DFT results

crystal; case; theory; remark; distance between Si and its nearest neighbor O in the +5 charge state [Å]; Si off-site displacement, q = +5 [Å]; distance between Si and its nearest neighbor O in the +4 charge state [Å]; Si off-site displacement, q = +4 [Å]; distance between Si and its nearest neighbor O in the +2 charge state [Å]; Si off-site displacement, q = +2 [Å]
normal spinel magnesium aluminate; silicon-for-oxygen substitution; DD-RSH-CAM; this charge state isn't settled; 1.73; 2.21; 1.75; 1.36; 1.83; 1.11